formula; functional; remark; refractive index at 1550 nm
arsenic-antimony-selenium glass (31 at.% As, 29 at.% Sb and 40 at.% Se); r2SCAN with HSE06's shift; a learned potential made the glass; 3.587
germanium-antimony-selenium glass (22 at.% Ge, 6 at.% Sb and 72 at.% Se); r2SCAN with HSE06's shift; a learned potential made the glass; 2.559